First-principles data

monoclinic HfO2 (P21/c), vacancy of Hf, net spin 0 μB at charge -2 and 1 μB at charge -3, in a metastable form at charge -3
functional: DFT-r2SCAN
remark: one charge is never the lowest (negative U); one vibration describes it poorly; such values missed their lab check
effective phonon energy (charge -2, along the -2/-3 configuration coordinate): 64 meV
effective phonon energy (charge -3, along the -2/-3 configuration coordinate): 31 meV